DFT results

Q: What does PBEsol give for a (100)-cut slab of Rh5Ge3 (about 14 Å thick, with Au for the outermost Rh)?
A: The WF is 4.68 eV.

Q: What does r2SCAN+SOC give for a (110)-oriented orthorhombic Ga2AuPt surface (space group Pmc2_1, No. 26) (9.3 Å film)?
A: The WF is 4.32 eV.

Task: estimate the r2SCAN+SOC result for the (010) surface of Pd3AgTe (space group P21/m) (9.4 Å film).
Answer: WF 4.62 eV

Q: What does HSE06 give for a (110)-oriented cubic NiInGe surface (space group F-43m, No. 216) (6.3 Å film)?
A: The WF is 4.40 eV.

Q: What does r2SCAN give for a (110)-oriented monoclinic Cu2Ag3Co surface (space group C2/m, No. 12) (10.3 Å film)?
A: The WF is 4.19 eV.

Task: estimate the HSE06 result for a (10-11)-oriented rhombohedral Cu3Ir2 surface (space group R-3m, No. 166) (4.6 Å film).
Answer: WF 4.84 eV

Q: What does rMS-RPBEl give for a (100)-oriented monoclinic Al2GaMg2 surface (space group P2/m, No. 10) (13.0 Å film)?
A: The WF is 3.60 eV.

Q: What does r2SCAN+SOC give for a (11-20)-oriented hexagonal Nb4B2SnGe surface (space group P-6m2, No. 187) (8.2 Å film)?
A: The WF is 3.95 eV.

Task: estimate the r2SCAN+SOC result for a (10-10)-oriented hexagonal Ga3Rh2RuSc3 surface (space group P-62m, No. 189) (6.3 Å film).
Answer: WF 3.78 eV

Q: What does PBEsol give for a (110)-cut slab of RuMnNbTi (about 9 Å thick)?
A: The WF is 4.59 eV.

Q: What does GAM give for a (11-20)-oriented hexagonal InPd2Sr surface (space group P6_3/mmc, No. 194) (9.2 Å film)?
A: The WF is 3.47 eV.

Q: What does HSE06 give for the (001) surface of Ni8ZnSi2 (space group Immm) (10.6 Å film)?
A: The WF is 4.90 eV.

Task: estimate the r2SCAN result for a (100)-oriented tetragonal V2TiN surface (space group P4/nmm, No. 129) (9.0 Å film).
Answer: WF 3.49 eV

Task: estimate the r2SCAN result for a (001)-oriented rock-salt ThC surface (space group Fm-3m, No. 225) (5.3 Å film).
Answer: WF 2.59 eV

Task: estimate the PBEsol result for a (010)-oriented orthorhombic PdV4 surface (space group Fmmm, No. 69) (6.4 Å film).
Answer: WF 4.97 eV

Task: estimate the LDA result for the (010) surface of CoPTe (space group P21/c) (8.7 Å film).
Answer: WF 5.02 eV

Q: What does PBEsol give for a (110)-oriented tetragonal CuAgHf2 surface (space group P4mm, No. 99) (14.1 Å film)?
A: The WF is 4.31 eV.

Q: What does r2SCAN give for the (11-20) surface of VS (space group P-6m2) (9.3 Å film) (remark: doubtful)?
A: The WF is 3.94 eV.

Q: What does r2SCAN+SOC give for a (11-20)-oriented trigonal Ir2HfSc2 surface (space group P-3m1, No. 164) (6.7 Å film)?
A: The WF is 3.82 eV.

Task: estimate the SOGGA result for the (110) surface of Ti4CO (space group I41md) (4.9 Å film).
Answer: WF 3.28 eV

Task: estimate the PBEsol result for a (100)-oriented tetragonal Zn2Au2La surface (space group I4/mmm, No. 139) (8.2 Å film).
Answer: WF 3.78 eV

Q: What does rev-vdW-DF2 give for a (001)-cut slab of Ti5O2 (about 8 Å thick, with Hf for the outermost Ti)?
A: The WF is 3.02 eV.

Q: What does SG4 give for a (11-20)-oriented hexagonal SnAuBa surface (space group P-6m2, No. 187) (12.2 Å film)?
A: The WF is 3.38 eV.

Task: estimate the BLYP result for a (10-10)-cut slab of YBa2S3 (about 14 Å thick (on the ordered crystal's own axes)).
Answer: WF 1.43 eV

Q: What does PBEsol give for a (11-20)-oriented rhombohedral Ni4CoFe2 surface (space group R3m, No. 160) (4.9 Å film)?
A: The WF is 4.46 eV.

Q: What does HSE06 give for a (10-10)-oriented trigonal Cu2Pt surface (space group P-3m1, No. 164) (6.9 Å film)?
A: The WF is 4.91 eV.

Q: What does PBEsol give for a (10-10)-oriented hexagonal BiCuYb surface (space group P6_3mc, No. 186) (11.9 Å film)?
A: The WF is 4.22 eV.

Q: What does rev-vdW-DF2 give for a sheet of InGaSSe2 (space group R3m) (3 layers) (remark: doubtful)?
A: The WF is 3.91 eV.

Task: estimate the r2SCAN+SOC result for a (110)-oriented cubic RhNb3 surface (space group Fm-3m, No. 225) (4.5 Å film).
Answer: WF 4.31 eV

Task: estimate the r2SCAN result for a (110)-oriented tetragonal RhWV2 surface (space group P4/mmm, No. 123) (8.6 Å film).
Answer: WF 4.70 eV

Q: What does LDA give for a (100)-oriented orthorhombic Ti2HfC surface (space group Cmmm, No. 65) (11.4 Å film)?
A: The WF is 4.21 eV.

Task: estimate the r2SCAN result for a (100)-oriented tetragonal Rh8Ru surface (space group I4/mmm, No. 139) (16.0 Å film).
Answer: WF 4.48 eV